DFT results

Compound; Symmetry; Case; Method; Result
CuCsF₃; I4/mcm; -; r2SCAN+U; formation energy -2.4 eV/atom
MnNiZnF₆; P4₂nm; temperature: 300; Boltzmann equation in r2SCAN+U; "mean phonon Γ/ω at 300 K (r2SCAN+U BTE) 2.64 %; κ_C/(κ_P + κ_C) at T = 300 K (r2SCAN+U phonon BTE) 10.17 %"
As₂Te₂Se; P2₁; temperature: 600, bands: hse06, carriers: electrons, doping: 19; strained cells' stresses (r2SCAN+rVV10); longitudinal elastic constant c_l (input to AMSET) 37 GPa
SnCaTe₂; C2/m; -; r2SCAN+rVV10; formation energy -1.1 eV/atom